A sheet of SbAsN2 was studied in HSE06@PBE, where its E_vac − E_CBM equals 2.72 eV.